Simulation summary

OsCoYb2O6 in P-1, No. 2 | r2SCAN+U | Yb-projected spin moment magnitude from a calculation with spin-orbit coupling 0.45 Bohr magnetons | Co-projected spin moment magnitude from a calculation with spin-orbit coupling 2.56 Bohr magnetons | Os-projected spin moment magnitude from a calculation with spin-orbit coupling 1.22 Bohr magnetons
SnGa2Sc in P4/mmm, No. 123 | DFT (r2SCAN) | imaginary part of the interband dielectric function at 0.5 eV 90 | imaginary part of the interband dielectric function at 0.75 eV 49 | imaginary part of the interband dielectric function at 1 eV 37 | imaginary part of the interband dielectric function at 1.25 eV 31 | imaginary part of the interband dielectric function at 1.5 eV 29 | imaginary part of the interband dielectric function at 2 eV 29